Computed values

| Formula | Symmetry | Case | Method | Wavenumber of the lowest-lying optical phonon at the Brillouin zone centre (negative if imaginary) [cm⁻¹] |
|---|---|---|---|---|
| MoRu | P-6m2 | - | MACE-MPA-0 (machine-learned potential) | 88.34 |
| ReO3-type O<sub>3</sub>W | - | -0.5% biaxial strain in the (001) plane | DFT (r2SCAN) | -288.0 |
| Cu2ClI | R-3m | - | GFN1-xTB (tight binding) | 86.92 |
| CdZnSSe | P3m1 | -2.4% uniaxial strain along [0001], other dimensions held | DFT (PBEsol) | 38.43 |